Simulation summary

- Sn2Au2Ag2SrBaSe8 (P2): PBEsol V/N 27 Å^3/atom